At the r2SCAN+rVV10 level, a freestanding ZrO2 membrane with (010) faces and 4 cation layers, derived from the antipolar orthorhombic Pbca polymorph (indexed on a 10.1 × 5.3 × 5.1 Å cell, bare) (remark: this method missed its lab check) shows a change from the bulk in the spacing between cation layers 1 and 2 (counted from the surface, mean of both faces) of -4.5 % and a change from the bulk in the spacing between cation layers 2 and 3 (counted from the surface, mean of both faces) of 1.1 %.
According to r2SCAN+rVV10, a free-standing Hf0.5Zr0.5O2 slab (parent phase: polar orthorhombic Pca21, orientation: (001), cation layers: 6) (polar axis c, Hf and Zr in alternate planes, with 1 × (3 O replaced by 2 N) on each face per 26 Å² cell, faces named by its polarization as cut) (remark: not checked against measurements; the film left that phase as it relaxed, and what it became depends on the search) has a change from the bulk in the spacing between cation layers 1 and 2 (counted from the polarization's positive face) of -10.2 %, a change from the bulk in the spacing between cation layers 2 and 3 (counted from the polarization's positive face) of 11.1 %, a change from the bulk in the spacing between cation layers 3 and 4 (counted from the polarization's positive face) of -8.4 %, a change from the bulk in the spacing between cation layers 4 and 5 (counted from the polarization's positive face) of 11.0 % and a change from the bulk in the spacing between cation layers 5 and 6 (counted from the polarization's positive face) of -11.3 %.
At the r2SCAN+rVV10 level, a free-standing (101) film of 5 cation layers cut from tetragonal (P42/nmc) HfO2 (indexed on a 3.6 × 3.6 × 5.2 Å cell, 2×1 cell, bare) (remark: this method missed its lab check) shows a change from the bulk in the spacing between cation layers 1 and 2 (counted from the surface, mean of both faces) of -1.9 % and a change from the bulk in the spacing between cation layers 2 and 3 (counted from the surface, mean of both faces) of -0.3 %.
At the r2SCAN+rVV10 level, a free-standing (112)-oriented anatase TiO2 film (I41/amd, 6 cation layers thick) (with 1 × (O added as a peroxide) on each face per 29 Å² cell) (remark: not checked against measurements) shows a change from the bulk in the spacing between cation layers 1 and 2 (counted from the surface, mean of both faces) of -2.4 %, a change from the bulk in the spacing between cation layers 2 and 3 (counted from the surface, mean of both faces) of 0.1 % and a change from the bulk in the spacing between cation layers 3 and 4 (counted from the surface, mean of both faces) of -0.7 %.